DFT results

formula, symmetry, case, theory, result
NaLuO₂, I4₁/amd, lattice parameters set to NaTbO₂ values, PBEsol, mean nearest-neighbour distance 2.265 Å; mean Lu-site bond distance (CN = 6) 2.299 Å
Li4SiGeS6, Cm, "+3% biaxial strain in the (001) plane, other dimensions held", HSE06, mean nearest-neighbour distance 2.234 Å; minimum distance from S to its nearest neighbors 2.079 Å; maximum distance from S to its first-shell neighbors 2.656 Å
Ta3Nb2CrC6, P3m1, "-4.5% uniaxial strain along [1-100], other dimensions held", PBEsol, mean nearest-neighbour distance 2.116 Å; minimum distance from C to its nearest neighbors 2.022 Å; maximum distance from C to its first-shell neighbors 2.217 Å
NaBaTiBiO₆, F-43m, "(001) plane strained biaxially by +1%, remaining dimensions unchanged", HSE06, mean nearest-neighbour distance 2.158 Å; minimum distance from Ba to its nearest neighbors 2.866 Å; maximum distance from Ba to its first-shell neighbors 2.880 Å